* Ga2 Mg1 Sc2 [P4/mbm], (100) surface plane, 14.5 Å slab: GGA-PBEsol electron work function 3.61 eV